Calculated properties

A15 GaV3, Hg atom occupying a Ga lattice site (Hg_Ga), 12.5% Hg-doped | DFT-PBE (remark: doubtful) | net spin magnetization integrated over the cell 0.006 μ_B
ordered AlP0.5As0.5 [P3m1], Cd atom occupying an Al lattice site (CdAl) (site 4 of 6), substituted fraction x = 1/24 | r2SCAN+D3(BJ)-ATM (remark: doubtful: the moment doesn't fit the electron count, so bands are partly filled on this k-mesh) | net spin magnetization integrated over the cell 0.555 μ_B | maximum spin magnetic moment on a single atom 0.058 μ_B
ordered Hf0.5Zr0.5SiO4 [I-4], B atom occupying a Si lattice site (BSi) (site 1 of 2), substituted fraction x = 1/4 | DFT-PBE | net spin magnetization integrated over the cell 1 μ_B | maximum spin magnetic moment on a single atom 0.158 μ_B
ordered Si0.5Ge2.5N4 [I-4], Ga atom occupying a Ge lattice site (GaGe) (site 2 of 2), 20% Ga-doped | DFT-PBEsol | net spin magnetization integrated over the cell 0.995 μ_B | maximum spin magnetic moment on a single atom 0.062 μ_B
Zn2SSe [P3m1], neutral Zn vacancy (next to 1 S and 3 Se), under -3% of biaxial strain in the (0001) plane, 36-atom cell | DFT-PBE (remark: doubtful) | net spin magnetization integrated over the cell 0.249 μ_B | maximum spin magnetic moment on a single atom 0.039 μ_B
ilmenite-type LiNbO3 [R-3], neutral Nb vacancy, 40-atom cell | DFT (LDA) | net spin magnetization integrated over the cell 5 μ_B | maximum spin magnetic moment on a single atom 0.792 μ_B
V2In2O3S3 [C2], Cl atom occupying a S lattice site (Cl_S) (4-fold site), 11.1% Cl-doped | HSE03 | net spin magnetization integrated over the cell 12.17 μ_B | maximum spin magnetic moment on a single atom 1.492 μ_B
PbSi5C6 [P3m1], neutral C vacancy (site 3 of 6), 36-atom cell | DFT-PBE (remark: doubtful) | net spin magnetization integrated over the cell 0.145 μ_B | maximum spin magnetic moment on a single atom 0.013 μ_B
FeBr3 [R-3], neutral interstitial Br (Br_i), 32-atom simulation cell | rev-vdW-DF2 (remark: doubtful) | net spin magnetization integrated over the cell 0.059 μ_B | maximum spin magnetic moment on a single atom 3.529 μ_B
Mo4SSe7 [P3m1], Al substituting for Mo (site 2 of 4), 1 in 12 | DFT (LDA) (remark: doubtful: the moment doesn't fit the electron count, so bands are partly filled on this k-mesh) | net spin magnetization integrated over the cell 0.836 μ_B | maximum spin magnetic moment on a single atom 0.253 μ_B
AlGa3In2P6 [P3m1], neutral Ga vacancy (VGa) (site 3 of 3), 36-atom simulation cell | r2SCAN+D3(BJ) (remark: doubtful: the moment doesn't fit the electron count, so bands are partly filled on this k-mesh) | net spin magnetization integrated over the cell 1.375 μ_B | maximum spin magnetic moment on a single atom 0.270 μ_B
ordered In0.5Ga0.5S [Pmn2_1], neutral In vacancy (VIn), 32-atom simulation cell | DFT-PBEsol (remark: doubtful) | net spin magnetization integrated over the cell 0.207 μ_B | maximum spin magnetic moment on a single atom 0.028 μ_B
VRbCl3 [P6_3/mmc], S atom occupying a Cl lattice site (S_Cl), 8.33% S-doped | DFT (r2SCAN) | net spin magnetization integrated over the cell 11 μ_B | maximum spin magnetic moment on a single atom 2.570 μ_B
ordered InAs0.5Sb0.5 [P3m1], neutral interstitial Sb (Sb_i), 36-atom simulation cell | hybrid DFT (HSE06) (remark: doubtful) | net spin magnetization integrated over the cell 1 μ_B
ScInSiGeO7 [P1], P substituting for O (site 2 of 7), 1 in 21 | DFT-PBE | net spin magnetization integrated over the cell 1 μ_B | maximum spin magnetic moment on a single atom 0.329 μ_B
Cr2ZnO4 [I4_1/amd], F atom occupying an O lattice site (FO), substituted fraction x = 1/16 | DFT-PBE (remark: doubtful: the moment doesn't fit the electron count, so bands are partly filled on this k-mesh) | net spin magnetization integrated over the cell 0.888 μ_B | maximum spin magnetic moment on a single atom 3.048 μ_B